Computed values

| crystal | system | theory | remark | result |
|---|---|---|---|---|
| reaction Ti(N(CH3)2)2(NH)Cl* → Ti(N(CH3)2)2(HCl)N* on N/Ti-terminated TiN(100) | - | harmonic transition-state theory on rev-vdW-DF2 | this method missed its lab check on barriers; probably too high; no saddle, and the path may rise further | log10 k_fwd (s⁻¹) at 200 °C -36.5; log10 k_fwd (s⁻¹) at 300 °C -27.3; log10 k_fwd (s⁻¹) at 400 °C -20.8 |
| Cl transfer from adsorbed SiH₂Cl to the Ni/Si-terminated NiSi(010) surface (unit cell with b < a < c) to give SiH₂* and Cl* | - | harmonic transition-state theory on RPBE//rev-vdW-DF2 | - | log10 k_fwd (s⁻¹) at 200 °C 11.0; log10 k_fwd (s⁻¹) at 300 °C 11.2; log10 k_fwd (s⁻¹) at 400 °C 11.3; base-10 logarithm of the per-site reverse rate constant in s⁻¹ at 300 °C and unit coverages 6.3 |
| Co(0001) surface reaction step CoCl₂(s) + Si(CH₃)₃(s) → CoCl(s) + SiCl(CH₃)₃(s), with (s) denoting an adsorbed surface species | - | harmonic transition-state theory on rev-vdW-DF2 | this method missed its lab check on barriers; the saddle is only one stage's, and another may be higher; DFT didn't follow the whole path | common logarithm of the rate constant of the forward reaction in s⁻¹ per site, at 200 °C and unit coverages -3.8; common logarithm of the rate constant of the forward reaction in s⁻¹ per site, at 300 °C and unit coverages -1.0; common logarithm of the rate constant of the forward reaction in s⁻¹ per site, at 400 °C and unit coverages 0.9; base-10 logarithm of the per-site reverse rate constant in s⁻¹ at 300 °C and unit coverages 6.0 |
| reaction Co(Me-amd)2* → Co(CH3NC(CH3)NCH2)(Me-amd)* + H* on Co/Si-terminated CoSi(100) precovered with 6.4 Cl per nm² | 1.56 nm² cell, Me-amd: N,N'-dimethylacetamidinate | harmonic transition-state theory on r2SCAN+rVV10//rev-vdW-DF2 | the same calculation in rev-vdW-DF2 missed its lab check on clean surfaces' barriers; the energy of spin polarization is rev-vdW-DF2's; the slab's lower magnetic state isn't used; may be too fast, as any rise to the separated fragments isn't counted; may be bound too weakly, as this method favours another spin | log10 k_fwd (s⁻¹) at 200 °C 2.9; log10 k_fwd (s⁻¹) at 300 °C 4.8; log10 k_fwd (s⁻¹) at 400 °C 6.1; log10 of the reactive sticking probability at 300 °C, assuming no blocking by the layer 0.0 |
| decomposition of surface-bound Ru(cyclo-C(CH₂CH₂)CHCHCHCHCH)(CH₂CHCHCH₂) to adsorbed Ru(CH₂CHCHCH₂) and adsorbed cyclo-C(CH₂CH₂)CHCHCHCHCH on ruthenium (101̄5) | - | harmonic transition-state theory on optB88-vdW//rev-vdW-DF2 | the same calculation in rev-vdW-DF2 missed its lab check on barriers; a bond is so stretched that an adsorbate may be little more than its pieces; the barrier may be too low, as DFT didn't follow the whole path | log10 k_fwd (s⁻¹) at 200 °C 9.8; log10 k_fwd (s⁻¹) at 300 °C 10.3; log10 k_fwd (s⁻¹) at 400 °C 10.7 |
| *Al(CH₃)₃I → *Al(CH₃)₃ + *I over Mo(111) | - | harmonic transition-state theory on rev-vdW-DF2 | this method missed its lab check on barriers | log10 k_fwd (s⁻¹) at 200 °C 10.5; log10 k_fwd (s⁻¹) at 300 °C 10.8; log10 k_fwd (s⁻¹) at 400 °C 11.0; base-10 logarithm of the per-site reverse rate constant in s⁻¹ at 300 °C and unit coverages -7.2 |
| dissociation of adsorbed OSiO into adsorbed SiO and adsorbed O on the Ru/Si-terminated (110) surface of CsCl-type RuSi | - | harmonic transition-state theory on RPBE//rev-vdW-DF2 | the surface itself rearranges; a pose that displaces a surface atom is lower | log10 k_fwd (s⁻¹) at 200 °C -1.0; log10 k_fwd (s⁻¹) at 300 °C 1.4; log10 k_fwd (s⁻¹) at 400 °C 3.2 |
| *BN(C(CH₃)(NCH₃))(CH₃) dissociation to *Me-amd + *B on Ir(111) | Me-amd: N,N'-dimethylacetamidinate | harmonic transition-state theory on RPBE//rev-vdW-DF2 | - | log10 k_fwd (s⁻¹) at 200 °C -6.1; log10 k_fwd (s⁻¹) at 300 °C -2.8; log10 k_fwd (s⁻¹) at 400 °C -0.5; base-10 logarithm of the per-site reverse rate constant in s⁻¹ at 300 °C and unit coverages 6.7 |
| the reaction Rh(acac)(CO)2* → Rh(CH3C(O)CHC(CH2)O)(CO)2* + H* on Rh(111) precovered with 10.2 O per nm² | 1.57 nm² cell, acac: acetylacetonate | harmonic transition-state theory on r2SCAN+rVV10//rev-vdW-DF2 | the same calculation in rev-vdW-DF2 missed its lab check on clean surfaces' barriers; the slab's lower magnetic state isn't used; may be too fast, as any rise to the separated fragments isn't counted | log10 k_fwd (s⁻¹) at 200 °C -2.4; log10 k_fwd (s⁻¹) at 300 °C 0.2; log10 k_fwd (s⁻¹) at 400 °C 2.1; log10 of the reactive sticking probability at 300 °C, assuming no blocking by the layer -6.4 |
| H atom transfer from adsorbed CH₃CCH to the Si-terminated Mo₅Si₃(110) surface, leaving CH₃CC* | - | harmonic transition-state theory on rev-vdW-DF2 | this method missed its lab check on barriers | log10 k_fwd (s⁻¹) at 200 °C -0.8; log10 k_fwd (s⁻¹) at 300 °C 1.8; log10 k_fwd (s⁻¹) at 400 °C 3.6; base-10 logarithm of the per-site reverse rate constant in s⁻¹ at 300 °C and unit coverages 2.6; log10 of the reactive uptake coefficient per gas-surface collision at T = 300 °C 0.0 |
| H atom transfer from adsorbed SiHI to the Si-terminated NbSi₂(101̄2) surface, leaving SiI* | - | harmonic transition-state theory on optB88-vdW//rev-vdW-DF2 | the same calculation in rev-vdW-DF2 missed its lab check on barriers | log10 k_fwd (s⁻¹) at 200 °C 13.0; log10 k_fwd (s⁻¹) at 300 °C 13.0; log10 k_fwd (s⁻¹) at 400 °C 13.1 |
| dissociation of adsorbed SiH₃SiH₂SiH₂ into adsorbed SiH₂SiH₂ and SiH₃ on the Si-terminated TaSi₂(101̄2) surface | - | harmonic transition-state theory on optB88-vdW//rev-vdW-DF2 | the same calculation in rev-vdW-DF2 missed its lab check on barriers | log10 k_fwd (s⁻¹) at 200 °C 8.3; log10 k_fwd (s⁻¹) at 300 °C 9.1; log10 k_fwd (s⁻¹) at 400 °C 9.7 |
| the reaction MoOI2* → MoOI* + I* on Si-terminated hexagonal MoSi2(10-11) | - | harmonic transition-state theory on rev-vdW-DF2 | this method missed its lab check on barriers; the barrier may be too low, as DFT didn't follow the whole path | log10 k_fwd (s⁻¹) at 200 °C 4.5; log10 k_fwd (s⁻¹) at 300 °C 5.9; log10 k_fwd (s⁻¹) at 400 °C 6.8 |
| surface reaction W(OH)(ads) + H(ads) → W(ads) + H₂O(ads) on W(110) | - | harmonic transition-state theory on optB88-vdW//rev-vdW-DF2 | the same calculation in rev-vdW-DF2 missed its lab check on barriers; the saddle is only one stage's, and another may be higher; DFT didn't follow the whole path | common logarithm of the rate constant of the forward reaction in s⁻¹ per site, at 200 °C and unit coverages -7.5; common logarithm of the rate constant of the forward reaction in s⁻¹ per site, at 300 °C and unit coverages -3.7; common logarithm of the rate constant of the forward reaction in s⁻¹ per site, at 400 °C and unit coverages -1.1; base-10 logarithm of the per-site reverse rate constant in s⁻¹ at 300 °C and unit coverages 10.0 |
| bond scission of adsorbed SiBr₃N(CH₃)₂ that gives N(CH₃)₂* and SiBr₃* on Si-terminated WSi₂(112) with the tetragonal crystal structure | - | harmonic transition-state theory on RPBE//rev-vdW-DF2 | the saddle is mainly another motion than the bond's breaking; further bonds break past the saddle; the reactant is unbound in this method, so this means little | log10 k_fwd (s⁻¹) at 200 °C 4.6; log10 k_fwd (s⁻¹) at 300 °C 6.1; log10 k_fwd (s⁻¹) at 400 °C 7.2 |
| *Mo(HF)NF₃ → *MoNF₃ + *HF on β-Mo₂N(001) (Mo/N-terminated) | - | harmonic transition-state theory on r2SCAN+rVV10//rev-vdW-DF2 | the same calculation in rev-vdW-DF2 missed its lab check on barriers | log10 k_fwd (s⁻¹) at 200 °C 9.7; log10 k_fwd (s⁻¹) at 300 °C 10.3; log10 k_fwd (s⁻¹) at 400 °C 10.7 |